Task: estimate the PBEsol+DMFT result for ruthenium monoboride (RuB) (space group P$\bar{6}$m2, hexagonal).
Answer: largest lasting moment of a d shell in the paramagnet 0.071 μB, largest instantaneous moment of a d shell 1.507 μB and mass enhancement of the quasiparticles 1.123

Task: estimate the HISS result for Cu2MnGeS4 (space group I-4).
Answer: volume 19.4 Å³ per atom

Q: What does DFT-PBEsol give for HfW$_2$NbSi$_4$ (space group Pm, monoclinic) (remark: without LO-TO splitting)?
A: The highest zone-center phonon is 431 cm⁻¹.

Q: What does AM05 give for Cs$_2$ZrSe$_3$ (space group Cmcm, orthorhombic)?
A: The volume is 37.5 Å³ per atom.

Task: estimate the r2SCAN+rVV10 result for GeS2Se2Zr (space group P-3m1).
Answer: shear modulus (Hill average) 23.26 GPa, Young's modulus (Hill average) 57.69 GPa and Poisson's ratio (Hill average) 0.240

Q: What does HLE17 give for MgYGaO4 (space group Imma) (remark: doubtful)?
A: The hole mass (harmonic mean over directions) is 2.329 m_e.

Task: estimate the PET-OMAD-S (machine-learned potential) result for ZnGa$_2$SiAs$_4$ (space group I$\bar{4}$2m, tetragonal) ((100) plane strained biaxially by +2%).
Answer: energy relative to the unstrained cell 5.687 meV/atom and mean in-plane stress, positive in tension 2.024 GPa

Task: estimate the PBE0 result for B$_5$P$_3$AsSb (space group R3m, rhombohedral).
Answer: computed smallest direct gap 3.181 eV

Q: What does DFT-HSE06 give for Pb3Sn2S2Se3 (space group R3m) (-1.5% biaxial strain in the (11-20) plane, other dimensions held) (remark: doubtful: the gap is so narrow that the bands may be crossed or inverted)?
A: The computed band gap is 0.14 eV.

Task: estimate the BEEF-vdW result for MgCdHg$_3$S$_5$ (space group R3m, rhombohedral) ((10$\bar{1}$0) plane strained biaxially by -4.5%).
Answer: energy relative to the unstrained cell 23.38 meV/atom and mean in-plane stress, positive in tension -3.051 GPa

Q: What does PET-OMAD-S (machine-learned potential) give for ordered ZnS$_{0.25}$Te$_{0.75}$ (space group R3m, rhombohedral)?
A: The volume is 25.7 Å³ per atom.

Task: estimate the DFT-HSE06 result for bixbyite Al2O3 (space group Ia-3) (remark: doubtful: it includes the strain energy of another functional's geometry).
Answer: formation energy -3.12 eV per atom
In experiments on Al2O3 (α, R-3c), the formation enthalpy is -1675.7 kJ/mol.

Task: estimate the HSE12s result for SnPb$_2$SSe$_2$ (space group P$\bar{3}$m1, trigonal).
Answer: computed band gap 0.36 eV

Q: What does DFT-r2SCAN give for InGaAl4P6 (space group P3m1) (-3% biaxial strain in the (0001) plane)?
A: The energy relative to the unstrained cell is 23.95 meV/atom and the mean in-plane stress, positive in tension is -6.240 GPa.

Q: What does DFT-PBEsol give for Zn$_2$HgAsI$_3$ (space group Pm, monoclinic) ((010)-plane biaxial strain: +2.4%, cell clamped out of plane) (remark: without LO-TO splitting)?
A: The highest zone-center phonon is 249 cm⁻¹.

Q: What does HISS+SOC give for Cd$_2$Zn$_3$Se$_3$Te$_2$ (space group R3m, rhombohedral)?
A: The volume is 27.3 Å³ per atom.